Computed values

hybrid DFT (HSE06) predicts that a (110)-oriented surface of Pb4Se3Te (space group P4/mmm) (9.3 Å film) has a theoretical bandgap energy of 1.1 eV. hybrid DFT (HSE06) gives a (11-20)-oriented surface of SnAuBa (space group P6_3/mmc) (9.4 Å film) a theoretical bandgap energy of 0.0 eV. DFT (PBEsol) predicts that Al8Rh2Eu2Si3Ge (space group I4mm) has a theoretical bandgap energy of 0.0 eV. DFT (r2SCAN) predicts that a (100)-oriented surface of IrTaSr (space group P4/nmm) (11.3 Å film) has a theoretical bandgap energy of 0.0 eV.